Q: What does r²SCAN+U give for CoK<sub>2</sub>Si<sub>4</sub>O<sub>10</sub> in P-1?
A: The average net Bader charge per K atom is 0.88 e, the average net Bader charge per Co atom is 1.44 e, the average net Bader charge per Si atom is 3.33 e and the average net Bader charge per O atom is -1.65 e.

Q: What does r2SCAN give for NiSrSi in Pnma?
A: The average net Bader charge per Sr atom is 1.37 e, the average net Bader charge per Ni atom is -0.80 e and the average net Bader charge per Si atom is -0.57 e.

Q: What does r2SCAN give for Zn<sub>2</sub>AgLa<sub>2</sub> in P4/mbm?
A: The average net Bader charge per La atom is 1.08 e, the average net Bader charge per Ag atom is -0.86 e and the average net Bader charge per Zn atom is -0.65 e.

Q: What does r2SCAN give for Ir<sub>4</sub>TaCa<sub>2</sub>Ge<sub>3</sub> in P-4m2?
A: The average net Bader charge per Ca atom is 1.43 e, the average net Bader charge per Ta atom is 1.40 e, the average net Bader charge per Ir atom is -1.22 e and the average net Bader charge per Ge atom is 0.21 e.

Q: What does r2SCAN give for AgHfY<sub>2</sub> in P4/mmm?
A: The average net Bader charge per Y atom is 1.25 e, the average net Bader charge per Hf atom is -1.15 e and the average net Bader charge per Ag atom is -1.35 e.

Task: estimate the r2SCAN result for Mo2NiRh9 in P-1.
Answer: average net Bader charge per Mo atom 0.97 e, average net Bader charge per Ni atom 0.04 e and average net Bader charge per Rh atom -0.22 e

Q: What does r2SCAN give for Zn<sub>3</sub>Au<sub>2</sub>Cu<sub>6</sub> in P-1?
A: The average net Bader charge per Cu atom is 0.06 e, the average net Bader charge per Au atom is -0.55 e and the average net Bader charge per Zn atom is 0.25 e.

Q: What does r2SCAN give for PdPtF6 in R-3?
A: The average net Bader charge per Pd atom is 1.40 e, the average net Bader charge per Pt atom is 2.04 e and the average net Bader charge per F atom is -0.57 e.

Task: estimate the r²SCAN+U result for Ca2AcUO6 in R3.
Answer: average net Bader charge per Ca atom 1.58 e, average net Bader charge per Ac atom 2.26 e, average net Bader charge per U atom 2.78 e and average net Bader charge per O atom -1.37 e

Task: estimate the r²SCAN+U+rVV10 result for Cs3VCl7 in P4/mbm.
Answer: average net Bader charge per Cs atom 0.88 e, average net Bader charge per V atom 1.95 e and average net Bader charge per Cl atom -0.66 e

Q: What does r2SCAN give for Zr6CuGa2 in P-62m?
A: The average net Bader charge per Zr atom is 0.85 e, the average net Bader charge per Cu atom is -1.85 e and the average net Bader charge per Ga atom is -1.64 e.

Task: estimate the r2SCAN result for ThCr2Si2-type SmNi2As2.
Answer: average net Bader charge per Sm atom 1.59 e, average net Bader charge per Ni atom -0.10 e and average net Bader charge per As atom -0.70 e